Q: What does rSCAN give for cubic Zn₃SrO₄ (Pm3̄m)?
A: The calculated smallest direct gap is 0.519 eV.